DFT results

Task: estimate the r²SCAN+rVV10 result for InGaTe (space group No. 156).
Answer: rigidity modulus 21 GPa and modulus of elasticity 53 GPa

Q: What does r²SCAN give for BaCoO2 (space group No. 63)?
A: The rigidity modulus is 29 GPa and the modulus of elasticity is 79 GPa.

Q: What does r²SCAN+rVV10 give for Sc2SnS (space group R-3m)?
A: The rigidity modulus is 33 GPa and the modulus of elasticity is 88 GPa.

Q: What does r²SCAN give for Bi2Ge2S5 (space group P-3m1)?
A: The rigidity modulus is 19 GPa and the modulus of elasticity is 46 GPa.

Q: What does r²SCAN give for ZnBeTe2 (space group No. 115)?
A: The rigidity modulus is 32 GPa and the modulus of elasticity is 81 GPa.

Q: What does r²SCAN give for Rb2Ir3O8 (space group No. 12)?
A: The rigidity modulus is 27 GPa and the modulus of elasticity is 72 GPa.

Q: What does r²SCAN give for TiNb4C4 (space group No. 12)?
A: The rigidity modulus is 164 GPa and the modulus of elasticity is 401 GPa.

Q: What does r²SCAN+U give for Ga4Cr2O9 (space group No. 165)?
A: The rigidity modulus is 112 GPa and the modulus of elasticity is 290 GPa.